First-principles data

single cobalt adatom on Cu(111) whose surface layer is a quarter Ir | RPBE (remark: the same calculation in r2SCAN+rVV10 missed its lab check on metal adatoms; the added element's arrangement is assumed) | ΔE<sub>ads</sub> from the free atom (negative = exothermic): -2.916 eV
GeH<sub>2</sub>(SiH<sub>3</sub>)-H cluster modelling SiGe, with its Ge-H bond oxidized by CH3C(O)OOH + HF in aqueous solution, 3 further explicit waters, etchant at 1 mol/L, its parts already together, one-step oxidation | r2SCAN-D4/SMD//B3LYP-D4 (remark: this method missed its lab check) | relative Gibbs energy of the pre-reactive complex (25 °C, separated reactants as zero): 26.8 kJ/mol | Gibbs energy of activation Δ‡G at 25 °C referenced to the separated reactants (Ge–O and H–O bond making, Ge–H and O–O bond breaking): 68.5 kJ/mol | relative Gibbs energy of the post-reaction complex (25 °C, separated reactants as zero): -331.5 kJ/mol
diffusion of the pair of substitutional Ni and a vacancy on Si sites in bulk C11b WSi2 | DFT-PBEsol (remark: not checked against measurements) | E<sub>m</sub>: 0.54 eV
free-standing 6-cation-layer (100) slab of body-centred tetragonal P42/mnm ZnO, indexed on a 5.5 × 5.5 × 3.3 Å cell, 2×1 cell, with 4 H2O taken up on each face per 36 Å² cell | r2SCAN+rVV10 (remark: not checked against measurements) | surface stress along the 6.51 Å cell edge (tensile positive): 0.64 N/m | surface stress σ<sub>s</sub> perpendicular to the 6.51 Å cell vector (negative if compressive): 0.78 N/m | absolute off-diagonal component of the surface stress tensor, with one axis along the 6.51 Å cell edge: 0.00 N/m
AlN(10-10), with one NH2 on each top Al and one H on each top N, band of the Al-N stretch of NH2 bonded to Al and Hf (mixed with the antisymmetric Al-N stretch of NH bonded to three Al; one mode per cell) at the reacting site after the step N-H* + HfCl4 → N-HfCl3* + HCl, 0.9 nm² cell | HSE06-D3(BJ) (remark: the product may have lower forms) | average bond length for the stretching mode: 1.898 Å
slab model of the monoclinic ZrO<sub>2</sub> (-111) surface (P21/c, free-standing, 6 cation layers), with 2 H2O taken up on each face, doped with 2 Gd for Zr and 1 O vacancy per 44 Å² cell, dopants in the second cation layer | r2SCAN on r2SCAN+rVV10 geometries (remark: not checked against measurements) | ΔE<sub>sol</sub> (host + bixbyite Gd<sub>2</sub>O<sub>3</sub> → doped host + monoclinic ZrO<sub>2</sub>): 0.447 eV per Gd
amorphous oxide with a metal composition of In:Ga:Zn = 3:2:1, O atom (neighbours Zn at 2.05 Å (which has 5 O), Ga at 2.09 Å (5 O), In at 2.23 Å (6 O), In at 2.26 Å (6 O)), defect-free, quenched sample 1, 1 eV broadening, energy scale calibrated to ZnO's measured peak | r2SCAN with a full core hole (remark: not checked against measurements; a learned potential made the glass) | σ<sub>peak</sub> (O K-edge absorption, 1st of 3 peaks): 1.08 Mb | X-ray absorption cross-section σ at the 2nd of 3 O K-edge peaks: 0.85 Mb | O K-edge absorption cross section at the 3rd of 3 peaks: 0.39 Mb
monoclinic hafnium oxide (space group P2<sub>1</sub>/c, #14), defect pair of a substitutional Sc impurity at the Hf site and an O monovacancy (Sc<sub>Hf</sub>–V<sub>O</sub>), on the O site with 3 Hf neighbours at a mean 2.08 Å, net spin 0 μB at charge +1 and 1 μB at charge 0, in a metastable form at charge 0 | HISS (remark: such barriers missed their lab check, and real ones can be far lower) | activation barrier for capture of an electron at charge +1, Marcus model: 0.04 eV
the reaction SiH3CH3* → SiH2CH3* + H* on Co/Si-terminated CoSi(100) precovered with 0.6 iPr-dad per nm², 1.56 nm² cell, iPr-dad: 1,4-diisopropyl-1,4-diazabutadiene | harmonic transition-state theory on RPBE//rev-vdW-DF2 (remark: an adsorbed state may be short-lived; it may split as it lands) | log10 of the forward rate coefficient in s⁻¹ at 200 °C: 10.0 | log10 of the forward rate coefficient in s⁻¹ at 300 °C: 10.6 | log10 of the forward rate coefficient in s⁻¹ at 400 °C: 11.0
aqueous complexation of [Bi(C<sub>2</sub>O<sub>4</sub>)(H<sub>2</sub>O)<sub>6</sub>]⁺ by C<sub>2</sub>O<sub>4</sub>²⁻ yielding [Bi(C<sub>2</sub>O<sub>4</sub>)<sub>2</sub>(H<sub>2</sub>O)<sub>3</sub>]⁻ + 3 H<sub>2</sub>O, ligand, in any protonation state: oxalate | ωB97M-V/C-PCM//B3LYP-D4 with no outer waters (remark: the same calculation in ωB97M-V/SMD missed its lab check) | common logarithm of the equilibrium binding constant at 25 °C: 22.9
H_i near the HfO<sub>2</sub>/SiO<sub>2</sub>/Si<sub>0.75</sub>Ge<sub>0.25</sub>(001) interface (Si<sub>0.75</sub>Ge<sub>0.25</sub> strained to Si), 0.1 Å into the Si0.75Ge0.25 from interface 1, the upper (001) face of Si0.75Ge0.25 against SiO2, bonded to 1 Ge + 1 Si at charge +1, bonded to 1 Si at charge -1, Fermi level at the VBM of Si0.75Ge0.25, against H2 molecules | HISS (remark: one site in one model; not checked against measurements) | defect formation energy in charge state +1: 0.26 eV | defect formation energy in charge state 0: 0.86 eV | defect formation energy in charge state -1: 1.87 eV
diamond (carbon), defect pair of a substitutional Mg impurity and a substitutional Sn impurity (Mg<sub>C</sub>–Sn<sub>C</sub>), charge +1, spin 1/2, about Cs symmetry, nucleus: C with 3 C at 1.49 to 1.61 Å, 1 Mg at 1.85 Å and 1 Sn at 2.31 Å, 3.09 Å from the atom with the most spin | DD-PBE0 on HSE06 geometries | isotropic HFCC for ¹³C: -9.88 MHz | b(¹³C) (where A∥ = a + 2b): -1.40 MHz | Voronoi spin population of the atom: -0.011 electrons